Simulation summary

Calculations on an O dangling bond (backed by one Si) near the interface of SiO2 on Si(001) (d_int = 4.0 Å (in a-SiO₂, from interface #1)) with HSE (remark: one site in one model) yield a spin-only total magnetic moment of the supercell, charge state -1 of 0.00 Bohr magnetons, a nearest-neighbour distance of the O atom (O–Si), q = -1 of 1.584 Å and an IAO partial charge on O (charge state -1) of -0.94 e.